Computed values

GW (G0W0 from r2SCAN) gives antifluorite lithium telluride (space group Fm$\bar{3}$m, #225) a calculated min. direct gap of 4.95 eV, a Z(VBM) of 0.79, a quasi-particle pole strength at the conduction band bottom of 0.82, a calculated band gap including spin-orbit coupling of 3.92 eV and a calculated min. direct gap (incl. SOC) of 4.69 eV. r²SCAN gives tetragonal Ag$_{3}$Al$_{2}$Mg (space group P4/mmm, #123) an interband contribution to ε$_{2}$ at 0.5 eV of 37, an interband contribution to ε$_{2}$ at 0.75 eV of 16, an interband contribution to ε$_{2}$ at 1 eV of 39, an interband contribution to ε$_{2}$ at 1.25 eV of 44, an interband contribution to ε$_{2}$ at 1.5 eV of 34 and an interband contribution to ε$_{2}$ at 2 eV of 24. r2SCAN+U shifted to the HSE06 gap gives triclinic CsF$_{2}$Fe$_{9}$NaO$_{24}$P$_{6}$ (space group P$\bar{1}$, #2) a n(589 nm) at 32° from the b axis of 1.73, an index of refraction at 589 nm for light polarized 17° from the c-axis of 1.73 and a refractive index for 589 nm light polarised at an angle of 38° to the a-axis of 1.74. r2SCAN+rVV10 predicts that C8H7N5O2 (space group P-1) has an effective mass of electrons of 8.00 m_e. r2SCAN+U gives quadruple perovskite Cu$_{3}$GdMn$_{4}$O$_{12}$ an electronic density of states at the Fermi level N(E$_{F}$) of 0.14 per eV per atom. r2SCAN+rVV10 gives AgNb2Se2S4 (space group C2/m) an optical reflectivity R at 450 nm of 35 %, an optical reflectivity R at 550 nm of 35 %, an optical reflectivity R at 633 nm of 38 % and an optical reflectivity R at 650 nm of 38 %. r²SCAN predicts that monoclinic Hf$_{2}$Si$_{4}$V$_{3}$ (space group P2$_{1}$/c, #14) has an interband contribution to ε$_{2}$ at 0.5 eV of 53, an interband contribution to ε$_{2}$ at 0.75 eV of 49, an interband contribution to ε$_{2}$ at 1 eV of 36, an interband contribution to ε$_{2}$ at 1.25 eV of 28, an interband contribution to ε$_{2}$ at 1.5 eV of 25 and an interband contribution to ε$_{2}$ at 2 eV of 18. r2SCAN+U gives CrSnSbO6 (space group P-31c) a bulk modulus divided by modulus of rigidity of 1.86, a longitudinal elastic wave velocity (v$_{l}$) of 7.45 km s⁻¹, a transverse acoustic velocity of 4.17 km s⁻¹, a Debye sound velocity v$_{D}$ of 4.64 km s⁻¹, a θ$_{Debye}$ of 621 K and a minimum phonon thermal conductivity of 1.8 W m-1 K-1. r2SCAN+rVV10 predicts that monoclinic C$_{2}$H$_{4}$O$_{6}$P$_{2}$Sn$_{2}$ (space group P2$_{1}$/c, #14) has a first-neighbor distance r(H–C) of 1.10 angstrom, a first-neighbor distance r(P–O) of 1.53 angstrom and a first-neighbor distance r(Sn–O) of 2.11 angstrom. r²SCAN predicts that FeBe4Al (space group F-43m) has an electric field gradient V$_{zz}$ at Al of 0.28 ×10²¹ V/m², a quadrupole asymmetry parameter for aluminum of 0.00, an unsigned quadrupole coupling constant (QCC) of Al of 0.993 MHz and an Al NQR frequency ν$_{NQR}$ (highest line) of 0.298 MHz. r2SCAN+rVV10 predicts that monoclinic NpRb$_{2}$Te$_{4}$Y (space group P2/m, #10) has a calculated min. direct gap of 1.19 eV and a calculated band gap including spin-orbit coupling of 0.92 eV. r²SCAN gives Ti2V4Ge3C3 (space group C2/c) a ΔH$_{f}$ of -0.7 eV atom⁻¹. r2SCAN+rVV10 predicts that monoclinic AuHSe$_{2}$ (space group C2/m, #12) has a plasma energy of 0.51 eV, a Fermi velocity v$_{F}$ (rms) of 2.37 ×10⁵ m/s, a ρλ of 521 ×10⁻¹⁶ Ω m², a minimum plasma energy ħω_p of 0.31 eV, an ω$_{p}$,max of 0.62 eV and a ρλ product along the best axis of 375 ×10⁻¹⁶ Ω m². r²SCAN gives orthorhombic BaZnO$_{2}$ (barium zincate) (space group Pnma, #62) a band gap pressure coefficient of 27.1 meV/GPa, a calculated V(dE_g/dV) of -2.11 eV, a calculated change in the smallest direct energy gap per unit volumetric strain of -3.20 eV and a B of 78.0 GPa. r2SCAN+rVV10 gives tetragonal Au$_{4}$Bi$_{4}$Ca (space group I4/m, #87) a ΔH$_{f}$ of -0.2 eV atom⁻¹. r²SCAN predicts that CuZn3O(PO4)2 (space group C2/m) has an electric field gradient V$_{zz}$ at Cu of -20.4 ×10²¹ V/m², a quadrupole asymmetry parameter for copper of 0.10, an unsigned quadrupole coupling constant (QCC) of Cu of 108 MHz and a Cu NQR frequency ν$_{NQR}$ (highest line) of 54.2 MHz. r2SCAN+U predicts that TmNiO3 (space group P21/c) has a bulk modulus divided by modulus of rigidity of 2.17, a longitudinal elastic wave velocity (v$_{l}$) of 6.06 km s⁻¹, a transverse acoustic velocity of 3.24 km s⁻¹, a Debye sound velocity v$_{D}$ of 3.62 km s⁻¹, a θ$_{Debye}$ of 496 K and a minimum phonon thermal conductivity of 1.5 W m-1 K-1. HSE gives tetragonal AgAs$_{4}$Au$_{3}$Sr$_{2}$ (space group P$\bar{4}$m2, #115) a calculated band gap including spin-orbit coupling of 0.00 eV. r2SCAN shifted to the HSE06 gap predicts that orthorhombic CuInS$_{2}$SeZr (space group Cmcm, #63) has a calculated absorption onset relative to the band gap of 0.16 eV, a direct absorption edge (α = 10 μm⁻¹) of 2.26 eV, a direct contribution to the absorption coefficient at 589 nm of 8.9 per μm and an ideal solar conversion efficiency of a 0.5 micron thick PV cell without phonon-assisted absorption of 28.4 %. r2SCAN+U gives triclinic Cu$_{2}$FeO$_{24}$P$_{6}$Ti$_{3}$ (space group P1, #1) a local magnetic moment on Fe of 4.02 μ_B. r²SCAN gives ScAu (space group Cmcm) a plasma energy of 3.66 eV, a Fermi velocity v$_{F}$ (rms) of 3.46 ×10⁵ m/s, a ρλ of 14.1 ×10⁻¹⁶ Ω m², a minimum plasma energy ħω_p of 2.98 eV, an ω$_{p}$,max of 4.24 eV and a ρλ product along the best axis of 12.5 ×10⁻¹⁶ Ω m². r²SCAN predicts that InPuOS2 (space group P4/nmm) has a first-neighbor distance r(Pu–O) of 2.31 angstrom and a first-neighbor distance r(In–S) of 2.52 angstrom. r²SCAN gives LiH2PO4 (space group Pna21) an elastic stiffness C44 of 22.7 GPa, an elastic stiffness C55 of 22.8 GPa and an elastic stiffness C66 of 23.5 GPa. r²SCAN gives trigonal BaILaO$_{6}$ (space group P312, #149) an effective mass of electrons of 0.64 m_e. HSE predicts that hexagonal O$_{11}$SrTa$_{4}$ (space group P6$_{3}$22, #182) has a calculated min. direct gap of 5.21 eV, a calculated band gap including spin-orbit coupling of 4.88 eV and a calculated min. direct gap (incl. SOC) of 5.07 eV. r²SCAN gives trigonal AsBaO$_{6}$Pd (space group P312, #149) an electronic density of states at the Fermi level N(E$_{F}$) of 0.25 per eV per atom. r²SCAN gives monoclinic La$_{5}$O$_{12}$Pt$_{2}$ (space group C2/m, #12) a Bader partial charge averaged over La sites of 2.16 e, a Bader partial charge averaged over Pt sites of 1.69 e and a Bader partial charge averaged over O sites of -1.18 e. r²SCAN predicts that tetragonal Ag$_{2}$CaP$_{2}$ (space group I4/mmm, #139) has a ΔH$_{f}$ of -0.5 eV atom⁻¹. r2SCAN+rVV10 gives triclinic C$_{16}$H$_{16}$N$_{2}$O$_{4}$ (space group P$\bar{1}$, #2) an elastic stiffness C11 of 17.1 GPa, an elastic stiffness C12 of 14.4 GPa, an elastic stiffness C13 of 10.4 GPa, an elastic stiffness C22 of 24.3 GPa, an elastic stiffness C23 of 8.6 GPa and an elastic stiffness C33 of 45.3 GPa. r²SCAN gives monoclinic Fe$_{2}$NiSe$_{4}$ (space group C2/m, #12) a logarithmic volume derivative of the magnetic moment of 1.23 and a B of 48.3 GPa. r2SCAN+U+rVV10 predicts that monoclinic Cl$_{5}$KMnSn (space group C2/c, #15) has a number of electrons in occupied 5p states per Sn atom of 1.3, a number of electrons in occupied 3p states per Cl atom of 5.6 and a VBM-referenced center of mass of the occupied Cl 3p partial DOS of -2.91 eV. r²SCAN gives CoPd2Pt (space group P4mm) an unscreened free-carrier plasma energy ħω_p of 6.69 eV, a smallest principal value of unscreened ħω_p of 5.41 eV, a ħω of the lowest plasmon of 23.10 eV, a plasmonic FOM (−Re ε/Im ε) at 633 nm of 0.79, a percentage of solar radiation absorbed by an opaque slab of 26 % and a luminous transmittance T$_{lum}$ for a 10 nm thin film of 20 %.